Calculated properties

Calculations on Al4NPAs2 (#115) with DFT-r2SCAN yield an E_form of -0.66 eV/atom.
With DFT-r2SCAN, we obtain for Y2HfTi3Ir4 (#21) an E_form of -0.90 eV/atom.
With DFT-PBEsol, we obtain for ZnCdO4 (P21/c) an E_form of -0.66 eV/atom.
Calculations on Sc3FeRh2 (#123) with DFT-HSE06 (remark: doubtful) yield an E_form of -0.83 eV/atom.